| Compound | Symmetry | Case | measured | Theory | Result |
|---|---|---|---|---|---|
| ordered Mg<sub>0.5</sub>Zn<sub>0.5</sub>O | Cm, no. 8 | Cm ordered phase, 50% dissimilar pairs | - | SevenNet-0 (machine-learned potential) | volume 12.3 Å³/atom |
| Li<sub>4</sub>Ag<sub>3</sub>NaS<sub>4</sub> | P-43m, no. 215 | - | - | PET-OMAD-S+D3(BJ) (machine-learned potential) | formation energy -0.86 eV/atom |
| NiSi | Cmmm, no. 65 | - | - | DFT-LDA | density of states within about 0.4 eV of the Fermi level 0.344 states/eV per atom |
| CoNi3Si8 | C2/m | - | - | DFT-LDA | density of states within about 0.4 eV of the Fermi level 0.196 states/eV per atom |
| Na<sub>2</sub>TeO<sub>3</sub> | Pma2, no. 28 | - | Na2TeO3 (P21/c): formation enthalpy = -1.733 eV/atom | rev-vdW-DF2 | formation energy -1.57 eV/atom |
| ZrGeSi<sub>2</sub>O<sub>8</sub> | C2/m, no. 12 | at 4 GPa | - | DFT (r2SCAN) | hole mass (harmonic mean over directions) 1.492 m_e |
| cubic AlN | F-43m, no. 216 | - | AlN (P63mc): longitudinal speed of sound = 11 km/s, transverse speed of sound = 6.27 km/s (typical polycrystalline ceramic, density 3.23 g/cm3), Debye temperature = 1150 K (298 K); AlN (hexagonal, P63mc): Vickers hardness = 1200 kgf/mm² | PET-OMat-S+D3(BJ) (machine-learned potential) | Vickers hardness (empirical estimate) 19.15 GPa; longitudinal speed of sound in a polycrystal 10.62 km/s; transverse speed of sound in a polycrystal 6.238 km/s; elastic Debye temperature 941.9 K |
| ordered MgBr<sub>1.5</sub>I<sub>0.5</sub> | P3m1, no. 156 | +3% [11-20] uniaxial strain, lateral dimensions fixed | - | GW (G₀W₀@PBE) | calculated smallest direct gap 4.696 eV |